DFT results

## SnHfSiGeO7 [P1]
PET-OMAD-S (machine-learned potential) results
volume per atom: 13.1 Å³ per atom

## CuPd2V [P4/mmm]
hybrid DFT (HSE06) results
volume per atom: 13.6 Å³ per atom

## SeTi [P6_3/mmc], under uniaxial strain of +0.5% in the [0001] direction
DFT (r2SCAN) results
lowest zone-center optical phonon frequency (negative if imaginary): 169.4 cm^-1

## CoMo3 [Immm], under uniaxial strain of +0.5% in the [001] direction
DFT-PBEsol results
total magnetic moment per atom: 0.32 μ_B/atom

## CdZn3Se2STe [Cm]
rev-vdW-DF2 results
conduction-band effective mass: 0.08 m₀

## BaCuAuF6 [C2]
hybrid DFT (HSE06) results
total magnetic moment per atom: 0.00 μ_B/atom

## HgNb2Rh4Zn [Cmmm]
PET-MAD-S 1.6 (machine-learned potential) results
remark: doubtful: it relaxed to a cell whose proportions differ from the given one's by over 8%
E_form: -0.43 eV atom⁻¹

## Hf2SSe2Te [P3m1]
SCAN+rVV10 results
volume per atom: 25.6 Å³ per atom

## Ru2SnTi [Fm-3m], constrained to the ZrRu2Sn lattice
DFT (LDA) results
D(E) averaged from about 0.2 eV below to about 0.2 eV above EF: 0.205 states/eV per atom
⟨vF⟩: 1.993 10⁵ m/s

## CoGe3Y2 [Cm]
PET-OMat-S (machine-learned potential) results
volume per atom: 19.3 Å³ per atom

## ScPdAgZn [Imm2]
DFT (r2SCAN) results
volume per atom: 16.6 Å³ per atom

## SSeTe4Zr3 [P3m1], under biaxial strain of +2% in the (0001) plane, other dimensions fixed
r2SCAN+rVV10 results
mean nearest-neighbour (NN) spacing: 2.799 Å
smallest first-neighbour distance of sulfur: 2.594 Å
distance from S to its farthest first-shell neighbor: 2.594 Å

## AsCaCdH [P6_3mc], under uniaxial strain of +0.5% in the [11-20] direction
r2SCAN+D3(BJ) results
static k value: 15.1

## Si7Sn3 [I-4m2], under uniaxial strain of -1.5% in the [110] direction
DFT (r2SCAN) results
average transverse strain: 0.444 %

## Au2Cs3I [Immm]
DFT (LDA) results
calculated lowest direct bandgap: 2.732 eV

## CGaHfNb [P6_3mc]
MACE-MPA-0 (machine-learned potential) results
remark: without LO-TO splitting
ω_max(Γ): 477 cm^-1